Calculated properties

## KLi2PS4 [I-42m]
SevenNet-0 (machine-learned potential) results
E_f: -0.98 eV atom⁻¹

## Ra₂LaMoO₆ [Fm3̄m], ε_biax = -1.5% in the (001) plane, all other strains zero
r2SCAN meta-GGA results
mean density of states in a window of roughly ±0.2 eV centred on EF: 0.395 states/eV per atom
E(ε) − E(0): 7.916 meV atom⁻¹
half-trace of the in-plane stress tensor (compression negative): -5.393 GPa